Computed values

DFT-LDA gives bismuth at the sulfur position (next to 1 Ta and 2 W) in orthorhombic TaNbW<sub>2</sub>S<sub>8</sub> (space group Pmm2) (dopant: Bi, 12.5%) a near-Fermi-level density of states (DOS, window half-width ≈ 0.4 eV) of 0.399 states/eV per atom.
DFT (PBE) predicts that Cr2MoWN4 (space group P2/m) has a near-Fermi-level density of states (DOS, window half-width ≈ 0.4 eV) of 0.675 states/eV per atom and a mixing energy relative to CrMoN<sub>2</sub> and CrWN<sub>2</sub> in the P-3m1 structure of -2.657 meV atom⁻¹.
WC gives triclinic MoReS<sub>4</sub> (space group P-1) a near-Fermi-level density of states (DOS, window half-width ≈ 0.4 eV) of 0.414 states/eV per atom.
TPSS gives antimony at the tungsten position in orthorhombic ordered W<sub>0.5</sub>Mo<sub>0.5</sub>N (space group Pmm2) (dopant: Sb, 12.5%) a near-Fermi-level density of states (DOS, window half-width ≈ 0.4 eV) of 0.484 states/eV per atom.
r2SCAN+D3(BJ) gives trigonal CuZnO<sub>2</sub> (space group P3m1) a near-Fermi-level density of states (DOS, window half-width ≈ 0.4 eV) of 0.681 states/eV per atom.
DFT (PBEsol) gives monoclinic TiVSi<sub>4</sub> (space group P2<sub>1</sub>/m) a near-Fermi-level density of states (DOS, window half-width ≈ 0.4 eV) of 0.503 states/eV per atom.
DFT (r2SCAN) gives a neutral missing tungsten atom in tetragonal Ta<sub>2</sub>W (space group P4/mmm) (supercell of 24 atoms) a near-Fermi-level density of states (DOS, window half-width ≈ 0.4 eV) of 0.927 states/eV per atom.
DFT (PBE) gives monoclinic Co<sub>2</sub>CuAuIn<sub>3</sub>Al<sub>3</sub> (space group Pm) a near-Fermi-level density of states (DOS, window half-width ≈ 0.4 eV) of 0.385 states/eV per atom and a mixing energy relative to Co<sub>2</sub>Au<sub>2</sub>In<sub>3</sub>Al<sub>3</sub> and Co<sub>2</sub>Cu<sub>2</sub>In<sub>3</sub>Al<sub>3</sub> in the Pm structure of 22.25 meV atom⁻¹.
DFT (PBE) gives a neutral Hf-on-Ti antisite in HfTi2N3 (space group I4/mmm) (30-atom cell) a near-Fermi-level density of states (DOS, window half-width ≈ 0.4 eV) of 0.386 states/eV per atom.
DFT (PBEsol) predicts that TiNb3C4 (space group Pm-3m) has a near-Fermi-level density of states (DOS, window half-width ≈ 0.4 eV) of 0.341 states/eV per atom and a mixing energy relative to TiC and NbC in the Fm-3m structure of -16.97 meV atom⁻¹.
vdW-DF-C09 gives rock-salt ZrN (space group Fm-3m) a near-Fermi-level density of states (DOS, window half-width ≈ 0.4 eV) of 0.319 states/eV per atom.
DFT (r2SCAN) predicts that zinc at the indium position in rhombohedral AgInTe<sub>2</sub> (space group R-3m) (1 of 7 replaced) has a near-Fermi-level density of states (DOS, window half-width ≈ 0.4 eV) of 0.454 states/eV per atom.
DFT (PBE) gives rock-salt SnAs (space group Fm-3m) (remark: doubtful) a near-Fermi-level density of states (DOS, window half-width ≈ 0.4 eV) of 0.383 states/eV per atom.
LAK predicts that Nb2Cd3SbP3 (space group R3m) has a near-Fermi-level density of states (DOS, window half-width ≈ 0.4 eV) of 0.570 states/eV per atom.
WC predicts that phosphorus at the oxygen position in tetragonal Ba<sub>2</sub>CuO<sub>2</sub>Se (space group P4/mmm) (1 of 8 replaced) (remark: doubtful) has a near-Fermi-level density of states (DOS, window half-width ≈ 0.4 eV) of 0.318 states/eV per atom.
DFT (PBE) gives I substituting for Te (site 3 of 4) in WV3S4Te4 (space group P3m1) (25% I) a near-Fermi-level density of states (DOS, window half-width ≈ 0.4 eV) of 0.448 states/eV per atom, a spin polarisation in the vicinity of the Fermi level of -21.99 %, a total magnetic moment per cell of 1.76 Bohr magnetons and a largest atomic spin magnetic moment of 0.829 Bohr magnetons.